First-principles data

One N2 molecule in amorphous SnO2 (at one cell's bottleneck, in a ring of 6 Sn and 6 O atoms, centred 1.32 Å from the nearest atom of the undisturbed glass, closest contact N to O 2.26 Å) was studied in r2SCAN on r2SCAN+rVV10 geometries (remark: not checked against measurements; a learned potential made the glass; bonds of the glass change; for the intact gas, which may also react with the glass; a lower path may be missing), where its permeation barrier (highest point on the lowest-barrier path through the glass, relative to the free gas) equals 5.70 eV and its energy barrier for diffusion along the easiest path through the glass (highest point minus lowest-energy site) equals 3.13 eV.